Computed values

| Crystal | Symmetry | Theory | Color coordinate L* | Color coordinate a* | b* value | CIELAB chroma |
|---|---|---|---|---|---|---|
| BaMg3Rh2 | Cmcm | r²SCAN | 82 | -1 | 7 | 7 |
| PtSc2Ge | P2_1/m | r²SCAN | 77 | -1 | 7 | 8 |
| YMg7 | Fm-3m | r²SCAN | 85 | 2 | -1 | 3 |
| ScCo2Al | Pmma | r²SCAN | 80 | -1 | 1 | 1 |
| Ga12Mg17 | I-43m | r²SCAN | 93 | 0.00 | -1 | 1 |
| Ca2Ni6SiP | R-3m | r²SCAN | 81 | -1 | 5 | 5 |
| SnGa | Cmcm | r²SCAN | 94 | -1 | -1 | 1 |
| Au4PdBa2Ge3 | P-4m2 | r²SCAN | 78 | -4 | 0.00 | 4 |
| Co3ScC | Pm-3m | r²SCAN | 75 | 3 | 2 | 4 |
| ZnPt4Pd4 | I4/mmm | r²SCAN | 87 | 1 | 5 | 5 |
| CuRuO3 | Im-3 | r2SCAN+U | 60 | 0.00 | -4 | 4 |
| BiNi2Te | Pbcm | r²SCAN | 79 | 6 | 8 | 10 |